Computed values

With r²SCAN, we obtain for a Ga atom (bonded to 4 O; 3.29 Å from the defect) at an O vacancy holding one H (charge +1; as H on metal; the missing O was bonded to 2 In and 1 Zn; nearest metals Zn at 1.9 Å, In at 2.1 Å, In at 2.3 Å, Ga at 3.2 Å and Ga at 3.3 Å) in amorphous InGaZnO4 (cooled at 270 K/ps) (remark: such values missed their lab check; a learned potential made the glass) a ⁷¹Ga quadrupolar coupling constant C_Q of 18.0 MHz and a η (EFG) of 0.78.